Computed values

Task: estimate the r2SCAN+rVV10 result for HgInUCl6 (space group P-31c, trigonal).
Answer: CBM effective mass 23.00 m_0

Task: estimate the r²SCAN result for Cr3PdB3 (space group Cmcm, orthorhombic).
Answer: ΔE_f -0.2 eV/atom

Task: estimate the r2SCAN+rVV10 result for Rb3CePr2S6 (space group C2/m, monoclinic).
Answer: electron effective mass along b 0.65 m_0, a-axis electron effective mass 0.65 m_0 and effective mass of electrons along the ab-plane normal 0.74 m_0

Q: What does r²SCAN give for Ti8CoAl2 (space group Immm, orthorhombic)?
A: The average Bader volume per Ti atom is 14.0 Å³, the average Bader volume per Co atom is 22.4 Å³ and the average Bader volume per Al atom is 23.0 Å³.

Task: estimate the r²SCAN result for Ta4GeP (space group P4/mcc).
Answer: per-atom electron population of the occupied P(3p) states 3.4 and DOS-weighted average of E − E_F over occupied P 3p states -5.99 eV

Q: What does r²SCAN give for Mn3Pd12In (space group P4/mmm, tetragonal)?
A: The N_3d(E_F) of Mn in states/(eV·Mn atom) is 0.23, the N_4d(E_F) of Pd in states/(eV·Pd atom) is 0.84, the N_5s(E_F) of In in states/(eV·In atom) is 0.16 and the N_5p(E_F) of In in states/(eV·In atom) is 0.22.

Q: What does r2SCAN+rVV10 give for Sr2Ga (space group C2/m)?
A: The shear modulus is 12.7 GPa, the elastic modulus is 31.5 GPa, the negative ratio of transverse to axial strain is 0.24, the ρ_calc is 3.44 g/cm³, the bulk modulus B is 19.8 GPa and the universal anisotropic index is 0.62.

Q: What does r²SCAN give for VMnFe4Si2 (space group R-3m, rhombohedral)?
A: The distance between the nearest vanadium and iron atoms is 2.35 angstrom, the distance between the nearest iron and silicon atoms is 2.38 angstrom and the distance between the nearest manganese and iron atoms is 2.43 angstrom.

Q: What does r²SCAN give for Y2GaS (space group R-3m)?
A: The calculated band gap E_g is 0.0 eV.

Task: estimate the r2SCAN+rVV10 result for Na2LiIrBr6 (space group R3, rhombohedral).
Answer: electron density-of-states effective mass 9.0 m_0, effective density of states in the conduction band at 300 K 6.8e+20 cm⁻³, energy offset of the second conduction band from the first 0.04 eV, hole effective mass 3.8 m_0, density-of-states mass m_d* for holes 12 m_0 and hole effective density of states (Nv) at 300 K 1e+21 cm⁻³

Task: estimate the r²SCAN result for Ag5SnSe6 (space group C2/m).
Answer: volume 22 Å^3/atom

Task: estimate the r2SCAN+rVV10 result for NaPdNpSe3 (space group P21/m, monoclinic).
Answer: ΔE_f -1.2 eV/atom

Q: What does r²SCAN give for Y2RhPtIn4 (space group Amm2, orthorhombic)?
A: The plasma frequency is 4.02 eV, the root-mean-square Fermi velocity is 5.10 ×10⁵ m/s, the interconnect figure of merit ρλ is 16.5 ×10⁻¹⁶ Ω m², the plasma frequency along the direction where it is lowest is 3.77 eV, the largest intraband plasma frequency is 4.30 eV and the resistivity × MFP along the best axis is 15.3 ×10⁻¹⁶ Ω m².

Task: estimate the r2SCAN+rVV10 result for La4IrSe2S (space group P2/m, monoclinic).
Answer: σ_abs/V for a small spherical nanoparticle in water at λ = 400–700 nm 10 μm²/μm³ and σ_abs/V for a small spherical nanoparticle in water at λ = 700–1350 nm 13 μm²/μm³

Task: estimate the r²SCAN result for LaNi2Ga3 (space group P6/mmm, hexagonal).
Answer: volume 16 Å^3/atom

Task: estimate the r²SCAN result for In6SnBi (space group P4/mmm, tetragonal).
Answer: spectral width of the hyperbolic regime 0.00 eV and avg. Im ε_inter for λ from 800 to 2500 nm 66

Q: What does r2SCAN shifted to the HSE06 gap give for Li3Sr2NbN4 (space group Pnnm, orthorhombic)?
A: The optical absorption edge at 1 μm⁻¹ (direct transitions only) is 3.22 eV, the calculated optical absorption onset relative to E_g is 0.08 eV, the optical absorption edge at 10 μm⁻¹ (direct transitions only) is 3.81 eV, the α_dir(589 nm) is 0.00 per μm and the ideal solar conversion efficiency of a 0.5 micron thick PV cell without phonon-assisted absorption is 2.6 %.

Q: What does r²SCAN give for ThCr2Si2-type PrCo2P2?
A: The real part of the dielectric function at 633 nm is 1.5 and the optical dielectric constant (imaginary part, 633 nm) is 11.

Task: estimate the r2SCAN+rVV10 result for Tl3RhO3 (space group P21/m, monoclinic).
Answer: imaginary part of the interband dielectric function at 0.5 eV 10, imaginary part of the interband dielectric function at 0.75 eV 6.8, imaginary part of the interband dielectric function at 1 eV 7.0, imaginary part of the interband dielectric function at 1.25 eV 4.4, imaginary part of the interband dielectric function at 1.5 eV 5.6 and imaginary part of the interband dielectric function at 2 eV 6.0

Q: What does r²SCAN give for Ta2BS (space group P63/mmc, hexagonal)?
A: The 450 nm reflectance is 40 %, the 550 nm reflectance is 44 %, the 633 nm reflectance is 51 % and the 650 nm reflectance is 53 %.

Q: What does r²SCAN give for Mn6Co5Ru (space group Immm)?
A: The per-atom electron population of the occupied Mn(3d) states is 5.7, the DOS-weighted average of E − E_F over occupied Mn 3d states is -2.22 eV, the per-atom electron population of the occupied Co(3d) states is 7.9, the DOS-weighted average of E − E_F over occupied Co 3d states is -1.84 eV, the per-atom electron population of the occupied Ru(4d) states is 7.3 and the DOS-weighted average of E − E_F over occupied Ru 4d states is -3.17 eV.

Task: estimate the r²SCAN result for Ca2Pd2Zn3 (space group C2/m, monoclinic).
Answer: principal EFG component V_zz at the Ca site -2.58 ×10²¹ V/m², electric field gradient asymmetry η at the calcium nucleus 0.42, Ca NQCC (absolute value) 2.54 MHz, highest-frequency Ca NQR line 0.535 MHz, principal EFG component V_zz at the Pd site 10.6 ×10²¹ V/m² and electric field gradient asymmetry η at the palladium nucleus 0.57

Q: What does r²SCAN give for Pd3Pt (space group I4/mmm, tetragonal)?
A: The plasma frequency is 6.27 eV, the root-mean-square Fermi velocity is 4.42 ×10⁵ m/s, the interconnect figure of merit ρλ is 6.85 ×10⁻¹⁶ Ω m², the plasma frequency along the direction where it is lowest is 5.83 eV, the largest intraband plasma frequency is 6.49 eV and the resistivity × MFP along the best axis is 6.40 ×10⁻¹⁶ Ω m².

Q: What does r²SCAN give for TiRuPtCu (space group Pmmm, orthorhombic)?
A: The total DOS at the Fermi energy calculated with SOC is 0.69 per eV per atom and the cohesion energy calculated with SO coupling is 5.47 eV/atom.